Calculated properties

Formula	Method	Magnitude of the dipole moment [D]	HOMO eigenvalue [eV]	Calculated energy difference between the LUMO and the HOMO [eV]	Zero point energy [kJ/mol]	S° at T = 298 K [J/(mol K)]	Harmonic ν̃ of the most intense IR band [cm-1]
gaseous W(tBu)F5	PBE0-D3(BJ)	3.16	-8.34	4.65	351.8	466	682